* chalcopyrite MgSiP₂ (001), top layer half a layer of P, then MgSi, from the bulk band edges: HSE06 ionization energy 6.2 eV
* Rb₄Zr₆CCl₁₈ (110) (C2/m), top layer Rb, then Cl and Cl, from the bulk band edges: HSE06 ionization energy 4.8 eV